Calculations on the band of the antisymmetric C-H stretch of CH3 bonded to N (the higher in wavenumber of 2 such; 5 modes per cell) at the reacting site before the step O-Mo(NMe2)3* → O-MoH(NMe2)2* + MeN=CH2 (earlier: Mo(NMe2)4 binds at O-H and loses NMe2 as HNMe2) on (101)-oriented alpha-cristobalite SiO2 with 4.9 Q3 Si-OH surface sites per nm² (1.6 nm² cell) with r2SCAN+rVV10 (remark: not checked against measurements) yield a surface-normal component of the infrared intensity per cell of 5.4 km/mol.
With r2SCAN+rVV10, we obtain for the band of the wag of NH2 bonded to Si (the lower in wavenumber of 2 such; one mode per cell) at the reacting site after the step N-H* + SiMe3(NMe2) → N-SiMe3* + HNMe2 on Si(100)-(2×1) surface made up of H–Si–Si–NH2 dimers with all NH2 groups on one side of the row (1.2 nm² cell) (remark: not checked against measurements; the product may have lower forms) a surface-normal component of the infrared intensity per cell of 13 km/mol.
Calculations on the band of the Hf-Cl stretch of Cl bonded to two Hf (one mode per cell) at the reacting site after the step O-H* + HfCl4 → O-HfCl3* + HCl on hydroxylated monoclinic HfO2(001), with 7.6 bridging OH per nm² (1.1 nm² cell) with PBEsol (remark: not checked against measurements; the product may have lower forms; less sure, as it couples to atoms that were held) yield a surface-normal component of the infrared intensity per cell of 0.0 km/mol.